NaTi4Te8 (space group R-3m); PBEsol+DMFT at 600 K with a fixed double counting, paramagnetic; paramagnet's gap by DMFT 0.0 eV; mass enhancement by DMFT 1.25; electronic heat capacity coefficient γ by DMFT, per formula unit 25.0 mJ/(mol K²); largest instantaneous local moment along one axis by DMFT 1.58 μB; paramagnet's largest lasting local moment along one axis by DMFT 0.24 μB
Ti2NbB4 (space group Imm2), double counting: fixed, bands: r2scan, kelvin: 600; r2SCAN+DMFT at 600 K with a fixed double counting, paramagnetic; paramagnet's gap by DMFT 0.0 eV; mass enhancement by DMFT 1.10; electronic heat capacity coefficient γ by DMFT, per formula unit 4.7 mJ/(mol K²); paramagnet's largest lasting local moment along one axis by DMFT 0.05 μB; largest instantaneous local moment along one axis by DMFT 1.69 μB
Nb7V (space group I4/mmm, #139); PBEsol+DMFT at 600 K with a fixed double counting, paramagnetic; paramagnet's gap by DMFT 0.0 eV; mass enhancement by DMFT 1.20; electronic heat capacity coefficient γ by DMFT, per formula unit 34.9 mJ/(mol K²); largest instantaneous local moment along one axis by DMFT 1.99 μB; paramagnet's largest lasting local moment along one axis by DMFT 0.65 μB
Nb4CrSi3 (space group I4/mcm, #140); PBEsol+DMFT at 600 K with a fixed double counting, paramagnetic; paramagnet's gap by DMFT 0.0 eV; mass enhancement by DMFT 1.33; electronic heat capacity coefficient γ by DMFT, per formula unit 17.4 mJ/(mol K²); largest instantaneous local moment along one axis by DMFT 2.19 μB; paramagnet's largest lasting local moment along one axis by DMFT 0.73 μB
Ni5B2 (space group C2/c, #15), u: 8.5, double counting: fixed, bands: r2scan, kelvin: 600; r2SCAN+DMFT at 600 K with U = 8.5 eV and a fixed double counting, paramagnetic; paramagnet's gap by DMFT 0.0 eV; mass enhancement by DMFT 1.32; electronic heat capacity coefficient γ by DMFT, per formula unit 9.3 mJ/(mol K²); paramagnet's largest lasting local moment along one axis by DMFT 0.06 μB; largest instantaneous local moment along one axis by DMFT 1.02 μB
TiNbIr2 (space group P4/mmm, #123); PBEsol+DMFT at 600 K with a fixed double counting, paramagnetic; paramagnet's gap by DMFT 0.0 eV; mass enhancement by DMFT 1.10; electronic heat capacity coefficient γ by DMFT, per formula unit 3.7 mJ/(mol K²); largest instantaneous local moment along one axis by DMFT 1.71 μB; paramagnet's largest lasting local moment along one axis by DMFT 0.00 μB
Ti3NbAl2 (space group P-3m1, #164); r2SCAN+DMFT at 600 K with a fixed double counting, paramagnetic; paramagnet's gap by DMFT 0.0 eV; mass enhancement by DMFT 1.17; electronic heat capacity coefficient γ by DMFT, per formula unit 17.1 mJ/(mol K²); instantaneous local moment by DMFT 1.707 μB; lasting local moment by DMFT 0.21 μB
Ti2ReB2 (space group P4/mbm, #127); PBEsol+DMFT at 600 K with a fixed double counting, paramagnetic; paramagnet's gap by DMFT 0.0 eV; mass enhancement by DMFT 1.06; electronic heat capacity coefficient γ by DMFT, per formula unit 2.6 mJ/(mol K²); instantaneous local moment by DMFT 1.549 μB; lasting local moment by DMFT 0.04 μB
Ti2SbP (space group P63/mmc, #194); PBEsol+DMFT at 600 K with a fixed double counting, paramagnetic; paramagnet's gap by DMFT 0.0 eV; mass enhancement by DMFT 1.20; electronic heat capacity coefficient γ by DMFT, per formula unit 3.8 mJ/(mol K²); largest instantaneous local moment along one axis by DMFT 1.63 μB; paramagnet's largest lasting local moment along one axis by DMFT 0.10 μB
YBCO-124 (Ba2YCu4O8), double counting: fixed, bands: r2scan, kelvin: 600; r2SCAN+DMFT at 600 K with no U on the anions and a fixed double counting, paramagnetic; paramagnet's gap by DMFT 0.0 eV; mass enhancement by DMFT 1.19; paramagnet's largest lasting local moment along one axis by DMFT 0.08 μB; largest instantaneous local moment along one axis by DMFT 0.769 μB
BaNi2Cu3 (space group Cmcm, #63); PBEsol+DMFT at 600 K with a fixed double counting, paramagnetic; paramagnet's gap by DMFT 0.0 eV; mass enhancement by DMFT 1.39; electronic heat capacity coefficient γ by DMFT, per formula unit 14.5 mJ/(mol K²); largest instantaneous local moment along one axis by DMFT 0.96 μB; paramagnet's largest lasting local moment along one axis by DMFT 0.15 μB
Ti2Mn4Al3 (space group P-3m1, #164); PBEsol+DMFT at 600 K with a fixed double counting, paramagnetic; paramagnet's gap by DMFT 0.0 eV; mass enhancement by DMFT 2.97; electronic heat capacity coefficient γ by DMFT, per formula unit 128.4 mJ/(mol K²); largest instantaneous local moment along one axis by DMFT 2.58 μB; paramagnet's largest lasting local moment along one axis by DMFT 1.80 μB
Mn2SiB2 (space group Cmmm, #65), double counting: following, bands: pbesol, kelvin: 600; PBEsol+DMFT at 600 K, paramagnetic; paramagnet's gap by DMFT 0.0 eV; mass enhancement by DMFT 2.65; electronic heat capacity coefficient γ by DMFT, per formula unit 46.7 mJ/(mol K²); paramagnet's largest lasting local moment along one axis by DMFT 0.96 μB; largest instantaneous local moment along one axis by DMFT 2.10 μB
Ca2NiGe2 (space group C2/m, #12); PBEsol+DMFT at 600 K with a fixed double counting, paramagnetic; paramagnet's gap by DMFT 0.0 eV; mass enhancement by DMFT 1.12; electronic heat capacity coefficient γ by DMFT, per formula unit 6.3 mJ/(mol K²); largest instantaneous local moment along one axis by DMFT 0.97 μB; paramagnet's largest lasting local moment along one axis by DMFT 0.06 μB
Mn3Ge2 (space group R-3m); r2SCAN+DMFT at 600 K with a fixed double counting, paramagnetic; paramagnet's gap by DMFT 0.0 eV; largest instantaneous local moment along one axis by DMFT 2.73 μB; paramagnet's largest lasting local moment along one axis by DMFT 2.05 μB
Lu6Ni2Ga (space group Immm, #71); PBEsol+DMFT at 600 K with a fixed double counting, paramagnetic; paramagnet's gap by DMFT 0.0 eV; mass enhancement by DMFT 1.03; electronic heat capacity coefficient γ by DMFT, per formula unit 17.9 mJ/(mol K²); largest instantaneous local moment along one axis by DMFT 1.02 μB; paramagnet's largest lasting local moment along one axis by DMFT 0.03 μB
Ti6Ga2N (space group P-3m1, #164), double counting: fixed, bands: r2scan, kelvin: 600; r2SCAN+DMFT at 600 K with a fixed double counting, paramagnetic; paramagnet's gap by DMFT 0.0 eV; mass enhancement by DMFT 1.26; electronic heat capacity coefficient γ by DMFT, per formula unit 24.8 mJ/(mol K²); lasting local moment by DMFT 0.21 μB; instantaneous local moment by DMFT 1.597 μB
Ti2CdC MAX phase; r2SCAN+DMFT at 600 K with a fixed double counting, paramagnetic; paramagnet's gap by DMFT 0.0 eV; mass enhancement by DMFT 1.11; electronic heat capacity coefficient γ by DMFT, per formula unit 4.6 mJ/(mol K²); largest instantaneous local moment along one axis by DMFT 1.56 μB; paramagnet's largest lasting local moment along one axis by DMFT 0.06 μB
YNi2 (space group Fd-3m, #227); PBEsol+DMFT at 600 K with a fixed double counting, paramagnetic; paramagnet's gap by DMFT 0.0 eV; mass enhancement by DMFT 1.22; electronic heat capacity coefficient γ by DMFT, per formula unit 3.1 mJ/(mol K²); largest instantaneous local moment along one axis by DMFT 1.02 μB; paramagnet's largest lasting local moment along one axis by DMFT 0.00 μB
FeNiAs (space group Pm); r2SCAN+DMFT at 600 K with a fixed double counting, paramagnetic; paramagnet's gap by DMFT 0.0 eV; largest instantaneous local moment along one axis by DMFT 2.33 μB; paramagnet's largest lasting local moment along one axis by DMFT 1.76 μB
Cr23C6-type Fe23B6 (space group Fm-3m); PBEsol+DMFT at 600 K with a fixed double counting, paramagnetic; paramagnet's gap by DMFT 0.0 eV; largest instantaneous local moment along one axis by DMFT 2.58 μB; paramagnet's largest lasting local moment along one axis by DMFT 2.17 μB
Co5Ge3 (space group C2/c, #15); r2SCAN+DMFT at 600 K with a fixed double counting, paramagnetic; paramagnet's gap by DMFT 0.0 eV; largest instantaneous local moment along one axis by DMFT 1.44 μB; paramagnet's largest lasting local moment along one axis by DMFT 0.36 μB
MgTi4Co5 (space group P4/mmm, #123); PBEsol+DMFT at 600 K with a fixed double counting, paramagnetic; paramagnet's gap by DMFT 0.0 eV; mass enhancement by DMFT 1.60; electronic heat capacity coefficient γ by DMFT, per formula unit 42.2 mJ/(mol K²); largest instantaneous local moment along one axis by DMFT 1.62 μB; paramagnet's largest lasting local moment along one axis by DMFT 0.48 μB
Zr2MoIn (space group Fm-3m, #225), double counting: fixed, bands: pbesol, kelvin: 600; PBEsol+DMFT at 600 K with a fixed double counting, paramagnetic; paramagnet's gap by DMFT 0.0 eV; mass enhancement by DMFT 1.02; electronic heat capacity coefficient γ by DMFT, per formula unit 6.1 mJ/(mol K²); lasting local moment by DMFT 0.02 μB; instantaneous local moment by DMFT 1.624 μB
Fe5Pt3 (space group Cmmm, #65); r2SCAN+DMFT at 600 K with a fixed double counting, paramagnetic; paramagnet's gap by DMFT 0.0 eV; largest instantaneous local moment along one axis by DMFT 2.66 μB; paramagnet's largest lasting local moment along one axis by DMFT 2.30 μB
Fe4Al3 (space group I4/mmm); r2SCAN+DMFT at 600 K with a fixed double counting, paramagnetic; paramagnet's gap by DMFT 0.0 eV; largest instantaneous local moment along one axis by DMFT 2.13 μB; lasting local moment by DMFT 1.41 μB
Mn13Si3 (space group P4mm, #99); PBEsol+DMFT at 600 K with a fixed double counting, paramagnetic; paramagnet's gap by DMFT 0.0 eV; largest instantaneous local moment along one axis by DMFT 3.10 μB; paramagnet's largest lasting local moment along one axis by DMFT 2.59 μB
Lu2Co3Al (space group R-3m); PBEsol+DMFT at 600 K with a fixed double counting, paramagnetic; paramagnet's gap by DMFT 0.0 eV; mass enhancement by DMFT 1.74; electronic heat capacity coefficient γ by DMFT, per formula unit 44.2 mJ/(mol K²); instantaneous local moment by DMFT 1.507 μB; lasting local moment by DMFT 0.51 μB
La2Fe2Co15 (space group R-3m, #166); r2SCAN+DMFT at 600 K with a fixed double counting, paramagnetic; paramagnet's gap by DMFT 0.0 eV; largest instantaneous local moment along one axis by DMFT 2.47 μB; lasting local moment by DMFT 1.98 μB
TiVO3 (space group R3c), j: 0.2, double counting: fixed, kelvin: 600; r2SCAN+DMFT at 600 K with J = 0.2 eV and a fixed double counting, paramagnetic; paramagnet's gap by DMFT 0.0 eV; paramagnet's largest lasting local moment along one axis by DMFT 1.27 μB; largest instantaneous local moment along one axis by DMFT 1.86 μB
Ti3VMo (space group R3m, #160), double counting: fixed, bands: r2scan, kelvin: 600; r2SCAN+DMFT at 600 K with a fixed double counting, paramagnetic; paramagnet's gap by DMFT 0.0 eV; mass enhancement by DMFT 1.22; electronic heat capacity coefficient γ by DMFT, per formula unit 20.9 mJ/(mol K²); paramagnet's largest lasting local moment along one axis by DMFT 0.45 μB; largest instantaneous local moment along one axis by DMFT 1.96 μB
TiOsGe (space group Ima2); r2SCAN+DMFT at 600 K with a fixed double counting, paramagnetic; paramagnet's gap by DMFT 0.0 eV; mass enhancement by DMFT 1.07; instantaneous local moment by DMFT 1.557 μB; lasting local moment by DMFT 0.09 μB